DFT-PBEsol predicts that KLiZnTe2 [C2/m, No. 12] has a lowest optical phonon at the zone centre (negative if imaginary) of 28.54 cm⁻¹. SCAN+rVV10 predicts that the (110) surface of half-Heusler NaCdAs (4.6 Å thick film) has a calculated band gap of 0.78 eV.